First-principles data

Q: What does r²SCAN give for the Ca–B complex (CaGa–BGa) in wurtzite gallium(III) nitride (charge -1, atom: Ca with 5 N at 2.22 to 2.89 Å, part of the defect)?
A: The ground-state Bader charge of Ca is 1.45 e.

Task: estimate the r²SCAN result for a substitutional Ca impurity (CaRh) in rhodium metal (Rh) (space group No. 225).
Answer: net Bader charge of calcium 1.20 e, atomic magnetic moment of calcium 0 Bohr magnetons, Ω_rel 7.6 Å^3 and d_min(Ca-Rh) 2.75 angstrom

Task: estimate the r²SCAN result for vacancy-mediated migration of Ca in molybdenum phosphide (MoP) (space group No. 187) (on Mo's site, paired with a vacancy of Mo) (remark: a structure wasn't relaxed in its final electronic state).
Answer: Bader charge of Ca in the lowest-energy configuration 1.23 e, local magnetic moment on Ca in the most stable configuration 0 Bohr magnetons, relaxation volume in the lowest-energy state 9.7 Å^3, nearest calcium-phosphorus separation in the lowest-energy state 2.59 angstrom and nearest calcium-molybdenum separation in the lowest-energy state 3.19 angstrom

Q: What does r²SCAN give for vacancy-mediated migration of Ca in dinickel silicide (Ni2Si) (space group No. 62) (on Ni's site, paired with a vacancy of Ni, axes b < a < c)?
A: The QTAIM (Bader) net atomic charge of Ca at the saddle point is 1.20 e, the transition-state calcium magnetic moment is 0 Bohr magnetons, the transition-state relaxation volume is 17.1 Å^3, the shortest Ca-Si interatomic distance at the saddle point is 2.59 angstrom and the shortest Ca-Ni interatomic distance at the saddle point is 2.62 angstrom.